Computed values

[r2SCAN meta-GGA] InGa2Al4N7 in R3m, neutral Al vacancy (site 3 of 4), 42-atom cell: average nearest-neighbor outward relaxation at the defect site = 0.310 Å, maximum displacement of a host atom from its unrelaxed position = 0.337 Å
[BLYP] cubic ZrFe₄Au in F4̄3m, substitutional Mn on the Fe site, 1-in-16 replacement: N(E) within ~0.4 eV of EF = 0.961 states/eV per atom, spin polarization around the Fermi energy = -38.64 %, net spin magnetic moment per cell = 32.05 Bohr magnetons, largest atomic spin magnetic moment = 2.543 Bohr magnetons
[DFT (PBEsol)] monoclinic SnGeSe₂ in Cm, neutral Sn-site vacancy (site 2 of 4), 48-atom supercell, elemental reference states (remark: doubtful: it relaxed to a cell whose proportions differ from the given one's by over 8%): E_f = 0.65 eV
[r2SCAN meta-GGA] tetragonal CaLa₂CSn in P4/mmm: unit-cell edge length a = 5.207 Å, length of lattice vector c = 5.054 Å
[r2SCAN meta-GGA] Ti₂Ge, thin (101̄0)-oriented layer, ~12 Å thick, outermost Ti replaced by Ni: N(E) within ~0.2 eV of EF = 0.902 states/eV per atom
[DFT (PBEsol)] MnNi5 in Cmmm, (100) surface, 5.2 Å film: N(E) within ~0.2 eV of EF = 1.685 states/eV per atom, spin polarization around the Fermi energy = -37.14 %, largest atomic spin magnetic moment = 3.699 Bohr magnetons
[AM05] Heusler HfCu2Al in Fm-3m: N(E) within ~0.4 eV of EF = 0.302 states/eV per atom
[r2SCAN meta-GGA] monoclinic ZrNbO₄F in C2/m (remark: doubtful): harmonic mean of the directional hole effective masses = 3.386 mₑ
[HSE06 hybrid DFT] hexagonal Ti₆TaAlC₄ in P6̄m2, neutral Ti-site vacancy (site 2 of 3), 48-atom supercell, elemental reference states (remark: doubtful: it includes the strain energy of another functional's geometry): E_f = 5.43 eV
[HSE06 hybrid DFT] tetragonal MoRu₂Al in P4/mmm (remark: doubtful: it includes the strain energy of another functional's geometry): E_f = -0.47 eV atom⁻¹
[r2SCAN meta-GGA] monoclinic Cu₂CdGeSTe₃ in Cm, (010) surface, 8.4 Å thick: surface energy per unit area = 0.44 J/m^2
[PET-MAD-S 1.6 (machine-learned potential)] cubic ZrNH in F4̄3m, (110) surface, 7.0 Å thick: surface energy per unit area = 1.53 J/m^2
[SG4] triclinic Sr₂Ni₃Pd₃Sn in P1: N(E) within ~0.4 eV of EF = 0.776 states/eV per atom, mixing energy relative to Sr₂Pd₆Sn and Sr₂Ni₆Sn in the C2/m structure = 10.23 meV per atom
[DFT (PBEsol)] rhombohedral MgCu₂Se₂ in R3̄m: softest optical mode frequency at q = 0 (negative if unstable) = 64.28 cm⁻¹
[DFT (PBEsol)] trigonal AgMnSe₂ in P3̄m1, (112̄0) surface, 5.6 Å thick: surface energy per unit area = 0.60 J/m^2
[HSE06 hybrid DFT] rhombohedral BaCoF₆ in R3̄m, (112̄0) surface, 7.3 Å thick: theoretical band-gap energy = 3.17 eV
[BEEF-vdW] cubic TiRuCoGe in F4̄3m, neutral Ge-on-Co antisite defect, 32-atom supercell, elemental reference states (remark: doubtful: it includes the strain energy of another functional's geometry): E_f = 2.48 eV
[HSE06 hybrid DFT] Pt3Ag in R-3m: N(E) within ~0.2 eV of EF = 0.752 states/eV per atom, ⟨vF⟩ = 5.839 10⁵ m/s
[vdW-DF2] tetragonal AgInTe₂ in I4̄2d, substitutional Lu on the Ag site, 1-in-8 replacement: substitution energy E_sub = -1.22 eV
[BEEF-vdW] hexagonal Hf₆RuIn₂ in P6̄2m, substitutional Ga on the In site, 1-in-6 replacement: substitution energy E_sub = -0.69 eV
[r2SCAN meta-GGA] TaNbW2Se8 in P3m1: N(E) within ~0.4 eV of EF = 0.360 states/eV per atom
[MS1] tetragonal PtAl₅ in I4/mcm, substitutional Au on the Pt site, 1-in-4 replacement: substitution energy E_sub = 1.77 eV
[BEEF-vdW] trigonal Sr₆Rh₂Ag in P3̄1m, (112̄0) surface, 14.7 Å thick: N(E) within ~0.2 eV of EF = 0.748 states/eV per atom
[DFT (PBEsol)] In5Ge in Cmmm, (100) surface, 10.6 Å film: work function = 3.93 eV